Simulation summary

| crystal | symmetry | system | functional | remark | surface energy [J/m2] |
|---|---|---|---|---|---|
| Ca2Pd9Hg | P4/mmm | (110) surface | r2SCAN meta-GGA | - | 1.21 |
| CrTa5Te4 | Cmmm, orthorhombic | (0 1 0) facet, spin-unpolarized | r2SCAN+rVV10 | - | 0.25 |
| Ti2MnCo3 | R-3m, rhombohedral | (10-14) facet | r2SCAN meta-GGA | - | 2.41 |
| W3Ru2SiC | Fd-3m | (311) surface | r2SCAN meta-GGA | - | 2.84 |
| MgHfPtZn | F-43m, cubic | (1 1 0) facet | r2SCAN meta-GGA | - | 1.45 |
| Y2Ni | P3m1, trigonal | (0001) facet, spin-unpolarized | DFT (PBEsol) | - | 1.09 |
| Zr2O | I4_1/amd, tetragonal | (0 0 1) facet | r2SCAN meta-GGA | - | 1.44 |
| CsCdP | Cmcm, orthorhombic | (1 1 0) facet | r2SCAN meta-GGA | - | 0.18 |
| Ti3TaO3N | P-62m, hexagonal | (21-30) facet | r2SCAN meta-GGA | perhaps lowered by a distortion | 1.97 |
| In2Ge2O7 | Fd-3m | (211) surface | r2SCAN meta-GGA | - | 1.71 |
| YGaSn2 | Cmcm | (041) surface | r2SCAN meta-GGA | - | 0.73 |
| BeAl2SiO6 | P2_1/c, monoclinic | (1 0 -1) facet | r2SCAN meta-GGA | - | 1.46 |
| MoHg7As7P6 | R3 | (10-11) surface | r2SCAN+rVV10 | perhaps lowered by a distortion | 0.36 |
| CoAl | P2_13, cubic | (1 0 0) facet | r2SCAN meta-GGA | - | 2.09 |
| Zr2W3Re | Pmma | (101) surface | r2SCAN meta-GGA | - | 3.24 |
| NdNi4In | F-43m, cubic | (2 1 0) facet, spin-unpolarized | r2SCAN meta-GGA | - | 1.62 |